First-principles data

compound  space group  method  ΔHf [eV/atom]
MgWN2  P63mc  DFT-r2SCAN  -0.8
Ni4GeO6  P-3m1, no. 164  r2SCAN+U  -1.5
Mg10Ni5Sc4O21  C2/m, no. 12  DFT-HSE06  -2.7
CaB2 (calcium diboride)  P6/mmm, no. 191  r2SCAN+rVV10  -0.2
Rb3Ga10Sb7  I41md  r2SCAN+rVV10  -0.3
TaNb2O3  P4/mmm, no. 123  DFT-r2SCAN  -2.2
Mg4In2N  Cmmm  DFT-r2SCAN  -0.4
BaSrPb2O6  Pmn21, no. 31  DFT-r2SCAN  -1.9
Sm2ZnNiO6  P21/c, no. 14  DFT-r2SCAN  -2.5
BaSc4Ir3Cu  P4/nmm, no. 129  DFT-r2SCAN  -0.7
Zr2CoRu  Fm-3m, no. 225  DFT-r2SCAN  -0.5
Cu4Mg3TeO8  R-3m, no. 166  r2SCAN+rVV10  -1.6